{"compound": "Cs3Ca2PuCl9", "space_group": "P-3m1", "method": "r2SCAN+U", "nearest neighbours (Ca–Cl) [Å]": 2.70, "nearest neighbours (Pu–Cl) [Å]": 2.83, "nearest neighbours (Cs–Cl) [Å]": 3.87}